First-principles data

When antipolar orthorhombic (Pbca) Hf0.5Zr0.5O2 with Sr on 6.25% of the cation sites and Nb on 12.5% of the cation sites (stress-free, one quasi-random Hf13Zr13Nb4Sr2O64 cell) is calculated with r2SCAN+rVV10 (remark: not checked against measurements), the calculated E_gap (counting any defect levels) is 2.96 eV.
When the band of the symmetric stretch of H bonded to B and Si (mixed with the antisymmetric stretch of H bonded to B and Si; one mode per cell) at the reacting site after the step B2H6(g) → BH3* + BH3(g) (at the two atoms of one dimer (bare Si and bare Si)) on otherwise hydrogen-passivated Si0.25Ge0.75(001)-2×1 surface (2.5 nm² per periodic cell) is calculated with r2SCAN+rVV10 (remark: the product may have lower forms), the portion of the band attributable to the stated motion is 64 %.
We ran one-shot HSE06 on r2SCAN+rVV10 orbitals and geometries on a free-standing (101) film of 6 cation layers cut from tetragonal (P42/nmc) HfO2 (indexed on a 3.6 × 3.6 × 5.2 Å cell, with 2 H2O taken up on each face, doped with 1 Si for Hf per 45 Å² cell, dopants in the middle layers) (remark: not checked against measurements; sensitive to the arrangement of H; the k-mesh can miss a band edge) and found that its IE at the face with the higher vacuum level in the undoped film is 7.64 eV, its vacuum level minus VBM at the face whose vacuum level was lower before doping is 7.72 eV, its EA on the side with the higher vacuum level before dopant incorporation is 1.73 eV, its EA of the face with the lower vacuum level before doping is 1.81 eV and its calculated E_gap (counting any surface states) is 5.92 eV.
We ran ωB97X-D3(BJ) on the gas-phase product complex Nb(N(CH3)2)4I·HN(CH3)2 from the protonolysis Nb(N(CH3)2)5 + HI (multiplicity = 1) and found that its r(H–N) for the bond made in the reaction is 1.02 Å and its Mayer bond order of the new H–N bond made by the reaction is 0.92.
We ran DFT (r2SCAN) on an O atom (bonded to 2 In and 1 Ga; 2.58 Å from the defect) at interstitial H (charge -1; as H on metal; nearest metals Ga at 1.7 Å, In at 2.3 Å, Ga at 2.9 Å, Ga at 3.2 Å and In at 3.3 Å) in amorphous indium gallium oxide with an atomic In:Ga ratio of 3:1 (remark: not checked against measurements; a learned potential made the glass; usually not the lowest form at this charge; without the cell's charged background, about 0.2 eV higher per unit of positive charge; with the core hole its sign may differ) and found that its O 1s BE shift (initial state only) vs. mean O BE of the defect-free film is -0.57 eV and its initial-state contribution to the O 1s binding energy shift, referenced to the same atom with no defect present is -0.14 eV.
We ran r2SCAN ΔSCF on r2SCAN+rVV10 geometries on a Si atom (bonded to 4 H, and to 2 Cu of the surface) of intact adsorbed SiH4 on adsorbate-free Cu (100) facet (0.99 nm⁻² coverage) (remark: its lab check passed, but had no case like this; at best metastable, as a reacted form is lower) and found that its Si 2p3/2 binding energy (referenced to the Fermi level, calibrated to one measured line) is 100.11 eV.
We ran DFT (r2SCAN) on yttrium-site gold in trigonal YOF (remark: this charge state isn't settled) and found that its Q_Bader(Au), q = +4 is 1.50 e, its Q_Bader(Au), q = +3 is 1.49 e and its Q_Bader(Au), q = +1 is 1.21 e.
We ran hybrid DFT (HSE06) on a Ge vacancy near the interface of GeO2 on Ge(001) (8.4 Å into the Ge from interface 2, at a site bonded to 4 Ge) (remark: one site in one model; not converged with the cell's size; this method missed its lab check) and found that its defect level (0/-1) above E_V of germanium is 0.03 eV, its E_C − E_t (0/-1, Ge) is 0.64 eV, its Fermi level above the amorphous GeO2 VBM at which charge states 0 and -1 have equal formation energy is 3.23 eV, its conduction band minimum of amorphous GeO2 minus the (0/-1) charge transition level is 1.96 eV, its defect level (-1/-2) above E_V of germanium is 0.17 eV and its E_C − E_t (-1/-2, Ge) is 0.49 eV.